[PET-OMat-S (machine-learned potential)] Na6OTe2 in P-3m1: lowest zone-center optical phonon frequency (negative if imaginary) = 36.84 cm^-1, average lattice thermal conductivity at 300 K = 0.844 W/m-K, lattice contribution to the thermal conductivity normal to the c axis at 300 K = 0.766 W/m-K, lattice thermal conductivity in the c direction at 300 K = 1.001 W/m-K, κl,avg (300 K, no isotope scattering) = 0.846 W/m-K
[r²SCAN] NbRhIr2 in P4/mmm: lowest zone-center optical phonon frequency (negative if imaginary) = 136.1 cm^-1, ρab (phonon-limited, 300 K) = 7.859 micro-ohm cm, phonon-induced electrical resistivity in the c direction at 300 K = 8.328 micro-ohm cm, total EPC strength λ = 0.236, electronic mean free path at T = 300 K = 17.25 nm
[r²SCAN] L12 FePd3 in Pm-3m, +3% biaxial strain in the (110) plane: lowest zone-center optical phonon frequency (negative if imaginary) = 105.4 cm^-1
[PBEsol] GaAl3AsSb3 in Amm2: lowest zone-center optical phonon frequency (negative if imaginary) = 45.01 cm^-1
[PBEsol+D3(BJ)] SrLi2SiTe4 in I-42m, (001) plane strained biaxially by +2.4%: lowest zone-center optical phonon frequency (negative if imaginary) = 47.70 cm^-1
[r2SCAN+D3(BJ)-ATM] YSeO3F in P21/m, +0.75% uniaxial strain along [100]: lowest zone-center optical phonon frequency (negative if imaginary) = 48.61 cm^-1, mean high-frequency relative permittivity = 2.828, isotropically averaged refractive index n(λ → ∞) = 1.682
[PBEsol+U] BaNiF6 in R-3: lowest zone-center optical phonon frequency (negative if imaginary) = 67.02 cm^-1, mean high-frequency relative permittivity = 3.031, isotropically averaged refractive index n(λ → ∞) = 1.741
[r²SCAN] sinoite (Si2N2O), (100) plane strained biaxially by +0.8%: lowest zone-center optical phonon frequency (negative if imaginary) = 174.0 cm^-1, average lattice thermal conductivity at 300 K = 90.16 W/m-K, κl,avg (300 K, no isotope scattering) = 91.71 W/m-K
[PBEsol] AlY2LuO6 in P3m1: lowest zone-center optical phonon frequency (negative if imaginary) = -31.21 cm^-1, mean high-frequency relative permittivity = 4.575, isotropically averaged refractive index n(λ → ∞) = 2.139, refractive index difference ne − no = -0.064
[r²SCAN] Co2PtNi in I4/mmm, -3% biaxial strain in the (100) plane, other dimensions held: lowest zone-center optical phonon frequency (negative if imaginary) = 167.3 cm^-1
[HISS] NaCl2 in C2/m (remark: doubtful: it relaxed to a cell whose proportions differ from the given one's by over 8%): lowest zone-center optical phonon frequency (negative if imaginary) = 31.04 cm^-1
[PET-MAD-S 1.6 (machine-learned potential)] In3PAs2 in Imm2: lowest zone-center optical phonon frequency (negative if imaginary) = 55.67 cm^-1, average lattice thermal conductivity at 300 K = 30.00 W/m-K, κl,avg (300 K, no isotope scattering) = 30.05 W/m-K
[r²SCAN] InGa2AlSb4 in C2/m: lowest zone-center optical phonon frequency (negative if imaginary) = 38.38 cm^-1
[PET-OMAD-S (machine-learned potential)] La3NAs2 in Immm: lowest zone-center optical phonon frequency (negative if imaginary) = -206.4 cm^-1
[HSE06] YRh2Sn in I4/mmm, shear strain of +1.5% between the [110] and [001] directions: lowest zone-center optical phonon frequency (negative if imaginary) = 123.4 cm^-1
[rVV10] CrF6 in R-3, under 2 GPa pressure: lowest zone-center optical phonon frequency (negative if imaginary) = 115.5 cm^-1